DFT results

Q: What does the study of adsorption in HSE06+D4 (starting from r2SCAN's structures) give for Sc12Hf11WN24(01-12) [#164]?
A: The HSE06+D4 adsorption energy of hydrogen is -0.96 eV, the HSE06+D4 adsorption energy of nitrogen is -0.88 eV and the ΔE_H* − ΔE_N* at the HSE06-D4 level is -0.08 eV.

Q: What does the study of adsorption in HSE06+D4 (starting from r2SCAN's structures) give for Mn5O8(100) [#12] (slab: large)?
A: The HSE06+D4 adsorption energy of hydrogen is 0.00 eV.